Computed values

Formula  Case  Theory  Remark  Result
O-site N with added H close to the a-Al<sub>2</sub>O<sub>3</sub>/a-InGaZn<sub>4</sub>O<sub>7</sub> interface  0.3 Å into the amorphous Al2O3 from interface 1  TASK  one site in one model; the glass itself may hold the carrier; includes a wider rearrangement of the stack; the same calculation in HSE06 missed its lab check  thermodynamic charge-state transition energy (+3/0) measured from the valence band top of amorphous InGaZn<sub>4</sub>O<sub>7</sub> 0.02 eV
substitutional N on an O site near the amorphous HfO<sub>2</sub>/amorphous InGaZn<sub>4</sub>O<sub>7</sub> interface  0.5 Å into the amorphous InGaZn4O7 from interface 1  HISS  one site in one model; a metastable level in HSE06; the defect moves or rebonds away from this site; its depth differs with its charge; the same calculation in HSE06 missed its lab check  thermodynamic charge-state transition energy (+5/+4) measured from the valence band top of amorphous InGaZn<sub>4</sub>O<sub>7</sub> 2.26 eV